First-principles data

(010)-oriented MgZn4Se4Te surface (Imm2), thickness t = 4.1 Å by DFT (PBEsol) => specific surface energy 0.3 J/m²
(010)-oriented TlGeI3 surface (Pnma), thickness t = 8.6 Å by PET-OMat-S (machine-learned potential) => specific surface energy 0.1 J/m²
(100)-oriented Zr2Ni2Sb surface (P4/mbm), thickness t = 10.2 Å by r2SCAN meta-GGA => specific surface energy 1.8 J/m²
YGe (I41/amd), (001) surface, 21.3 Å film by r2SCAN+rVV10 (remark: doubtful: it includes the strain energy of another functional's geometry) => specific surface energy 1.1 J/m²
(11-20)-oriented HfTiPd4Al2 surface (P-6m2), thickness t = 8.4 Å by DFT (PBEsol) => specific surface energy 1.9 J/m²
(100)-oriented LaNi2BiSb surface (P4/nmm), thickness t = 6.8 Å by DFT (PBEsol) => specific surface energy 1.0 J/m²
Co5Ga4Al (P4/mmm), (110) surface, 8.0 Å film by MACE-MPA-0 (machine-learned potential) => specific surface energy 1.6 J/m²
(001)-oriented NaSO4 surface (P-1), thickness t = 17.3 Å by DFT (PBEsol) => specific surface energy 0.2 J/m²
(100)-oriented CdZn4S2Se3 surface (Imm2), thickness t = 5.9 Å by r2SCAN meta-GGA => specific surface energy 0.5 J/m²
(001)-oriented Pt6Cu5As surface (Immm), thickness t = 11.8 Å by HSE06 hybrid DFT (remark: doubtful: it includes the strain energy of another functional's geometry) => specific surface energy 1.9 J/m²
(101)-oriented Ti2TaMn3 surface (P4/mmm), thickness t = 11.3 Å by PET-OMat-S (machine-learned potential) => specific surface energy 2.5 J/m²
Ba2MgAu (R3m), (11-20) surface, 19.0 Å film by r2SCAN+SOC (remark: doubtful: it includes the strain energy of another functional's geometry) => specific surface energy 0.5 J/m²
BaCuAs (I41md), (110) surface, 9.4 Å film by r2SCAN+SOC (remark: doubtful: it includes the strain energy of another functional's geometry) => specific surface energy 0.6 J/m²
TaNbWRu (F-43m), (110) surface, 9.0 Å film by PET-MAD-S 1.6 (machine-learned potential) => specific surface energy 2.9 J/m²
(10-11)-oriented hcp Ni surface, thickness t = 5.6 Å by CHGNet 0.3.0 (machine-learned potential) => specific surface energy 1.9 J/m² [experiment: Ni (Fm-3m): mean surface energy 2.28 J/m²]
(100)-oriented LuCo2Ge2 surface (I4/mmm), thickness t = 3.9 Å by DFT (PBEsol) => specific surface energy 1.8 J/m²
(001)-oriented Ta5WMo6 surface (Immm), thickness t = 13.5 Å by DFT (PBEsol) => specific surface energy 3.1 J/m²
(10-11)-oriented μ-Ta6Co7 surface, thickness t = 8.2 Å by DFT (PBEsol) => specific surface energy 3.4 J/m²
(100)-oriented YRh2Zn2 surface (P4/mbm), thickness t = 7.2 Å by PET-MAD-S 1.6 (machine-learned potential) => specific surface energy 1.8 J/m²
(010)-oriented Pb3SnSe2Te2 surface (Cm), thickness t = 4.4 Å by PET-OMat-S (machine-learned potential) => specific surface energy 0.2 J/m²
(11-20)-oriented HfInSe2 surface (R3m), thickness t = 3.6 Å by MS0 (remark: doubtful: it includes the strain energy of another functional's geometry) => specific surface energy 0.4 J/m²
(001)-oriented RbBS3 surface (P21/c), thickness t = 8.4 Å by r2SCAN+D3(BJ) => specific surface energy 0.4 J/m²
InGa4Bi (P6/mmm), (11-20) surface, 11.8 Å film by WC (remark: doubtful: it includes the strain energy of another functional's geometry) => specific surface energy 0.5 J/m²
Rh2O3(II), (010) slab, thickness t = 7.7 Å by vdW-DF2 (remark: doubtful: it includes the strain energy of another functional's geometry) => specific surface energy 1.6 J/m²
Mg4Rh3Cu (I4/mmm), (100) surface, 6.6 Å film by DFT (PBEsol) => specific surface energy 1.6 J/m²
(0001)-oriented MoZn3 surface (P63/mmc), thickness t = 11.1 Å by SG4 (remark: doubtful: it includes the strain energy of another functional's geometry) => specific surface energy 1.9 J/m²
(10-10)-oriented MgCdZnSe3 surface (P63mc), thickness t = 10.8 Å by DFT (PBEsol) => specific surface energy 0.3 J/m²
(10-10)-oriented Sc2AuAl3 surface (P63/mmc), thickness t = 9.3 Å by r2SCAN+SOC (remark: doubtful: it includes the strain energy of another functional's geometry) => specific surface energy 1.4 J/m²
SrLa2 (P-3m1), (10-10) surface, 13.1 Å film by r2SCAN meta-GGA => specific surface energy 0.6 J/m²
(100)-oriented CaMn2NP surface (Cmcm), thickness t = 5.3 Å by PET-OMat-S (machine-learned potential) => specific surface energy 1.6 J/m²
(100)-oriented Sc5SbSe5 surface (C2/m), thickness t = 17.3 Å by DFT-LDA (remark: doubtful: it includes the strain energy of another functional's geometry) => specific surface energy 1.5 J/m²
(110)-oriented AuInSn surface (F-43m), thickness t = 7.0 Å by HSEsol+SOC (remark: doubtful: it includes the strain energy of another functional's geometry) => specific surface energy 0.7 J/m²